Calculated properties

With r2SCAN shifted to the HSE06 gap with spin–orbit coupling, we obtain for BiLiFr₂I₆ (space group Fm3̄m) a refractive index in the long-wavelength limit of 2.27, an electronic contribution to the dielectric constant of 5.15, a n(589 nm) of 2.68, an optical absorption edge at 1 μm⁻¹ (direct transitions only) of 2.12 eV, a calculated absorption onset relative to the band gap of 0.12 eV and an optical absorption edge at 10 μm⁻¹ (direct transitions only) of 2.47 eV.

With r2SCAN+U shifted to the HSE06 gap, we obtain for TlNiO3 (space group P21/c) a refractive index in the long-wavelength limit of 3.27, an electronic contribution to the dielectric constant of 10.7, a n(589 nm) of 3.33, a long-wavelength birefringence of 0.114, a birefringence at 589 nm of 0.686 and an optical absorption edge at 1 μm⁻¹ (direct transitions only) of 1.56 eV.

With r2SCAN shifted to the HSE06 gap, we obtain for NbNaS₆ (space group Cc) a refractive index in the long-wavelength limit of 2.58, an electronic contribution to the dielectric constant of 6.65, a n(589 nm) of 2.81, a long-wavelength birefringence of 0.162, a birefringence at 589 nm of 0.181 and an optical absorption edge at 1 μm⁻¹ (direct transitions only) of 2.59 eV.

With r2SCAN shifted to the HSE06 gap, we obtain for BiTa7O19 (space group P6322) a refractive index in the long-wavelength limit of 2.24, an electronic contribution to the dielectric constant of 5.00, a n(589 nm) of 2.31, a long-wavelength birefringence of 0.040, a birefringence at 589 nm of 0.047 and a constringence of 24.

Calculations on BaP₂TeO₈ (space group C2/m) with r2SCAN shifted to the HSE06 gap yield a refractive index in the long-wavelength limit of 1.85, an electronic contribution to the dielectric constant of 3.41, a n(589 nm) of 1.89, a long-wavelength birefringence of 0.083, a birefringence at 589 nm of 0.094 and a constringence of 24.

With r2SCAN shifted to the HSE06 gap, we obtain for HgCd(SeCN)4 (space group I-4) a refractive index in the long-wavelength limit of 2.00, an electronic contribution to the dielectric constant of 4.01, a n(589 nm) of 2.10, a long-wavelength birefringence of 0.175, a birefringence at 589 nm of 0.214 and a constringence of 13.

Calculations on Sr2MgAsP (space group Cmc21) with r2SCAN+rVV10 shifted to the HSE06 gap yield a refractive index in the long-wavelength limit of 2.70, an electronic contribution to the dielectric constant of 7.30, a n(589 nm) of 3.16, a long-wavelength birefringence of 0.044, a birefringence at 589 nm of 0.159 and an optical absorption edge at 1 μm⁻¹ (direct transitions only) of 1.99 eV.

Calculations on Ni₅Mg₃O₈ (space group R3̄m) with r2SCAN+U shifted to the HSE06 gap yield a refractive index in the long-wavelength limit of 1.98, an electronic contribution to the dielectric constant of 3.92, a n(589 nm) of 2.02, a long-wavelength birefringence of 0.000, a birefringence at 589 nm of 0.000 and a constringence of 32.